Calculated properties

* indium gallium oxide (amorphous, 1 In per 1 Ga), O atom (neighbours Ga at 1.83 Å (which has 4 O), Ga at 1.88 Å (4 O), In at 2.18 Å (6 O); 2.45 Å from the defect) at interstitial H (charge -1; as H on metal; nearest metals Ga at 1.5 Å, Ga at 2.6 Å, Ga at 2.9 Å, In at 2.9 Å and Ga at 3.0 Å): r²SCAN ΔSCF (remark: not checked against measurements; a learned potential made the glass; usually not the lowest form at this charge; includes a lasting rearrangement of the glass; without the cell's charged background, about 0.2 eV higher per unit of positive charge) O 1s core-level binding energy shift relative to the O average in the defect-free film -0.38 eV
* rutile tin dioxide, N substituting for O next to Zn substituting for Sn, global-minimum configuration found for each charge state: DFT-HSE06 (remark: the supercell may bias an open shell's anisotropy; not checked against measurements) lowest eigenvalue of the elastic dipole tensor in charge state +2, with the Fermi level at the VBM (positive for lattice expansion) -0.6 eV, P_2 (principal elastic dipole components ordered P_1 ≤ P_2 ≤ P_3, positive = expansive), q = +2, E_F = E_VBM 9.5 eV, maximum principal elastic dipole, charge +2, E_F − E_VBM = 0 (positive for expansion) 15.8 eV
* hydroxylated α-Al2O3(0001) surface with 5.1 terminal and 5.1 bridging OH groups per nm², surface O atom (bonded to 3 Al; 2.5 Å below the adsorbate-free surface's top heavy atom) beside intact adsorbed aniline, θ = 0.73 nm⁻²: r²SCAN ΔSCF on r²SCAN+rVV10 geometries (remark: at best metastable, as a reacted form is lower; a bond of the surface opens) O 1s BE (vs. E_vac of the adsorbate-free surface, one-point calibration to experiment) 535.85 eV, O 1s core-level shift with respect to the substrate line -0.67 eV, initial-state contribution to the O 1s core-level shift relative to the substrate peak -1.02 eV, core-hole screening contribution to the O 1s BE shift relative to the substrate signal 0.35 eV
* Si0.5Ge0.5(100)-(2×1), with one Cl on each dimer atom, C atom (in C2H5; bonded to 3 H and C) of reacted ZnEt2 (split into C2H5ClZn (with Cl from the slab, on Cl) and C2H5 (on Ge)), coverage 0.82 per nm²: HSE06 ΔSCF on r²SCAN+rVV10 geometries (remark: its lab check passed, but had no case like this; one random arrangement of the alloy; other products may be lower) C 1s BE (vs. E_vac of the adsorbate-free surface, one-point calibration to experiment) 289.81 eV
* Ti(CH3)Cl2 + SiH3Cl abstraction channel of the gas-phase Ti(CH3)Cl3 + SiH3 reaction: PW6B95-D3(BJ)//ωB97X-D3(BJ) (remark: the same calculation in ωB97M-V missed its lab check on activation energies) ΔH‡(298 K) relative to separated reactants on the doublet surface -17.3 kJ/mol
* gaseous Mo(CO)4(N2), name: tetracarbonyl(dinitrogen)molybdenum: binary-encounter-Bethe (BEB) theory on G0W0 levels//ωB97X-D3(BJ) (remark: not checked against measurements) maximum total EI cross section 21.3 Å², electron energy E_max at peak ionization cross section 86 eV
* gaseous Rh(OH)3, name: trihydroxorhodium: binary-encounter-Bethe (BEB) theory on G0W0 levels//ωB97X-D3(BJ) (remark: not checked against measurements) electron-impact ionization rate constant (Maxwellian EEDF, T_e = 2 eV) 3.4e-16 m³/s, electron-impact ionization rate constant (Maxwellian EEDF, T_e = 3 eV) 2.6e-15 m³/s, electron-impact ionization rate constant (Maxwellian EEDF, T_e = 5 eV) 1.6e-14 m³/s, electron-impact ionization rate constant (Maxwellian EEDF, T_e = 10 eV) 8.2e-14 m³/s
* hydroxylated α-cristobalite SiO2(101) (single silanols, 4.9 OH/nm²), band of the rock of CH3 bonded to C (the highest in wavenumber of 3 such; one mode per cell) at the reacting site after the step O-SiMe3* + AlMe2(OiPr) → O-AlMe(OiPr)* + SiMe4 (earlier: SiMe3(NMe2) binds at O-H and loses NMe2 as HNMe2), 1.6 nm² surface cell: DFT-PBEsol (remark: not checked against measurements; the product may have lower forms; rough, from few k-points) per-cell infrared absorption intensity summed over x and y in the surface plane 44 km/mol